DFT results

HSE06+D3(BJ) gives an atomically thin sheet of CuAsO2 [P-1, triclinic] (2-layer-thick film) a theoretical E_g (direct) of 2.701 eV and a hole eff. mass (directional harmonic avg.) of 0.848 m_0.